compound  symmetry  system  method  remark  result
Ti₄O₅  I4/m  ε = +3% along [001], all other strain components zero  DFT-HSE06  -  density of states within about 0.2 eV of the Fermi level 0.249 states/eV per atom; energy relative to the unstrained cell 12.77 meV/atom; uniaxial stress, positive in tension 13.13 GPa
TaTi₂Se₆  C2/m  -  BEEF-vdW  -  density of states within about 0.2 eV of the Fermi level 0.472 states/eV per atom
MgZnPt₃Si  R3m  -  v2-sregTM  doubtful  density of states within about 0.2 eV of the Fermi level 0.187 states/eV per atom
ZrTa₇  P4/mmm  -  DFT-PBEsol  -  density of states within about 0.2 eV of the Fermi level 1.489 states/eV per atom